DFT-r2SCAN gives N substituting for O in Sr3ScCrO6 (space group R-3c) (1 in 24) (remark: not the ground state) an energy of substitution of 4.59 eV. rVV10 gives monoclinic Cl2MnN2 (space group C2/m, no. 12) (remark: not the ground state) a largest on-site spin moment of 4.499 μ_B. DFT-r2SCAN gives a neutral B interstitial in Rh4Sn3Sb (space group Pm) (32-atom cell, from the pure elements) an E_f of 0.67 eV. DFT (LDA) gives the (11-20) surface of BaPd2Au (space group R-3m) (11.6 Å film) a calculated energy gap of 0.00 eV. DFT-r2SCAN predicts that the Va_Ru⁰ defect in tetragonal Al2Ni2PtRu (space group P4mm, no. 99) (calculated in a cell of 24 atoms) has a DOS within ~0.4 eV of EF of 0.738 states/eV per atom. N12 predicts that a neutral Ni vacancy in YNi2In (space group P63/mmc) (32-atom cell) has a DOS within ~0.4 eV of EF of 0.685 states/eV per atom. DFT-r2SCAN predicts that the (11-20) surface plane of rhombohedral Cd4HgS2Se3 (space group R3m, no. 160) (thickness t = 8.5 Å) has a calculated Eg (direct) of 1.606 eV. DFT-r2SCAN gives the (100) surface plane of orthorhombic CoNi5 (space group Cmmm, no. 65) (thickness t = 10.4 Å) a nearest-neighbor distance averaged over all atoms of 2.416 Å, a slab thickness between the outermost nuclei of 8.735 Å and a shortest interatomic distance of 2.362 Å. DFT-HSE06 predicts that ScIn2AlN4 (space group P2/m) has a calculated largest energy gap near the Fermi level of 2.075 eV and a calculated ε(lowest unoccupied) − ε(highest occupied) of 2.075 eV. N12 predicts that the Ni_Si defect in orthorhombic HfSiW (space group Pnma, no. 62) (1/8 substitution) (remark: doubtful: it includes the strain energy of another functional's geometry) has an energy of substitution of 1.78 eV. DFT-PBEsol predicts that the (001) surface plane of tetragonal Ag8Cr (space group I4/mmm, no. 139) (thickness t = 4.1 Å) has a WF of 4.51 eV. HISS+SOC gives a freestanding sheet of triclinic F2O3Te2 (space group P-1, no. 2) (2 layers thick) an E_vac − E_VBM of 8.57 eV.